CdHg4S5 [I-4m2, tetragonal] by MACE-MPA-0+D3(BJ) (machine-learned potential) => bulk modulus 56 GPa
InAl7N8 [Pm, monoclinic], cell parameters taken from GaAl7N8 by PBE => mean distance to the nearest neighbour 1.886 Å, mean distance from the In site to its 4 nearest neighbours 2.081 Å
ScInN2 [C2/m], -2% biaxial strain in the (001) plane by PET-MAD-S 1.6 (machine-learned potential) => energy relative to the unstrained cell 12.99 meV/atom, mean in-plane stress, positive in tension -8.930 GPa
NbP [I41md], -3% uniaxial strain along [110] by LDA => volume 15.3 Å³ per atom